{"formula": "orthorhombic Rh8SnSb2", "sg": "#71", "xc": "r²SCAN", "remark": "metallic, and in good metals electrons carry most of the heat", "Pugh's ratio B/G": 2.68, "longitudinal speed of sound [km/s]": 5.15, "transverse sound velocity [km/s]": 2.57, "v_m [km/s]": 2.88, "Debye characteristic temperature [K]": 340, "minimum lattice thermal conductivity [W/m·K]": 0.90}
{"formula": "orthorhombic NaTl2SnBr5", "sg": "#36", "xc": "r²SCAN+rVV10", "average Bader charge of Na [e]": 0.88, "average Bader charge of Tl [e]": 0.69, "average Bader charge of Sn [e]": 1.16, "average Bader charge of Br [e]": -0.68}